At the DFT (PBEsol) level, ordered Sc3Si0.5Ge0.5C in Fm-3m shows a vL (polycrystal) of 7.808 km s⁻¹, a S-wave velocity of the polycrystalline material of 4.863 km s⁻¹ and a Debye temperature from elastic wave velocities of 621.7 K.
At the DFT (PBEsol) level, Pd5Mn in Cmmm shows a vL (polycrystal) of 4.943 km s⁻¹, a S-wave velocity of the polycrystalline material of 2.425 km s⁻¹ and a Debye temperature from elastic wave velocities of 333.4 K.